DFT results

Crystal  Space group  Case  Method  Remark  Result
gas-phase bond fission of SOF4 yielding SF4 + O  -  -  PBE0-D3(BJ)//ωB97X-D3(BJ)  not checked against measurements  BDE(0 K) 3.65 eV
Ni/Si-terminated NiSi(111) with adsorbed N2  -  -  rev-vdW-DF2  -  nearest-neighbour N_ads–Si_surf distance 1.80 Å; nearest-neighbour N_ads–Ni_surf distance 1.94 Å; N–N bond length in the adsorbate 1.38 Å
wurtzite GaN with 4.17% In on the cation sublattice  -  stress-free, one quasi-random Ga46In2N48 cell  r2SCAN+rVV10  not checked against measurements  kt2 (electromechanical coupling) 1.8 %
polar orthorhombic (Pca21) HfO2 with Al on 6.25% of the cation sites, Ce on 3.12% of the cation sites and compensating vacancies on 1.56% of the O sites  -  stress-free, one quasi-random Hf29Al2CeO63 cell  r2SCAN+rVV10  -  average QTAIM atomic charge of Al 2.60 e; average QTAIM atomic charge of Hf 2.73 e; average QTAIM atomic charge of Ce 2.37 e; average QTAIM atomic charge of O -1.38 e
wurtzite GaN with Mg on 25% of the cation sites and Zr on 25% of the cation sites  -  stress-free, one quasi-random Ga24Mg12Zr12N48 cell, lowest unconstrained path found for polarization reversal in 48 formula units  r2SCAN+rVV10  not checked against measurements  transition-state energy for polarization switching, relative to the initial polar state 69.5 meV per formula unit
Si vacancy near the interface of SiO2 on 4H-SiC(11-20)  -  0.7 Å into the 4H-SiC from interface 2, at a site bonded to 3 C + 1 O, Fermi level at the VBM of 4H-SiC, against Si  HSE06 hybrid DFT  one site in one model; the defect moves or rebonds away from this site; includes a wider rearrangement of the stack; not converged with the cell's size; not checked against measurements  formation energy of the defect with charge q = +2 0.38 eV
low quartz (silica)  -  Fe(i) center, charge +2, spin 2, about C1 symmetry, nucleus: Fe with 5 O at 2.00 to 2.31 Å, part of the defect and with the most spin  DD-PBE0 on HSE06 geometries  transition-metal guests' couplings missed their lab check; the orbital term is left out, and may be large  isotropic ⁵⁷Fe hyperfine coupling constant A_iso -19.1 MHz; iron-57 axial hyperfine constant (A∥ − A_iso)/2 5.92 MHz
electron-impact cracking of SbHCl gas to SbH⁺ + Cl + 2e⁻  -  -  B2GP-PLYP-D3(BJ)//ωB97X-D3(BJ)  not checked against measurements  thermochemical reaction threshold ΔE(0 K) 11.67 eV
Ni2Al3  P-3m1  randomly placed Al vacancies, 6.0 per 100 lattice sites, or 10% of the Al sites  DFT (PBEsol)  -  DOS at E_F 0.37 states/(eV atom)
an adlayer of CH3C on W(110)  -  1.14 nm² cell  rev-vdW-DF2  the surface itself rearranges; at best metastable in rev-vdW-DF2; a forced packing, past saturation  WF at 12.3 per nm² 3.38 eV; q_Bader per adsorbate (average, 12.3 nm⁻²) -0.75 e
borophosphosilicate glass (Si28B6P4O75, B:P:Si = 3:2:14)  -  one H2O molecule, at one cell's lowest site, centred 2.32 Å from the nearest atom of the undisturbed glass, closest contact H to O 1.54 Å  r2SCAN+rVV10  not checked against measurements; the glass is a bond-switching model  gas insertion energy E_ins (w.r.t. the free gas, negative for binding) -0.98 eV; zero-point energy correction to the solution energy 0.14 eV
amorphous MoO3 with 4.1 OH per nm² (a model of molybdenum's native oxide)  -  reaction O-H* + HfCl4 → O-HfCl3* + HCl, 1.46 nm² cell, gas at 10 Pa  transition-state theory on optB88-vdW//r2SCAN+rVV10  not checked against measurements; one patch of a glass that a learned potential made  −k_B d ln k_des/d(1/T) of the gaseous product at 250 °C 0.51 eV; log10 k_des (k_des in s⁻¹) for the gaseous product at 250 °C 10.6